Computed values

Within PBEsol, a (001) film of ScHfAg (about 12 Å thick ({001} on the underlying tetragonal axes)) is found to have a theoretical band gap of 0.00 eV.
Within MS0, YScCu<sub>2</sub>O<sub>2</sub>TeSe (Imm2, No. 44) (remark: doubtful: it includes the strain energy of another functional's geometry) is found to have an enthalpy of mixing ΔH<sub>mix</sub> from the P4mm end members YScCu<sub>2</sub>O<sub>2</sub>Se<sub>2</sub> and YScCu<sub>2</sub>O<sub>2</sub>Te<sub>2</sub> of 8.833 meV per atom.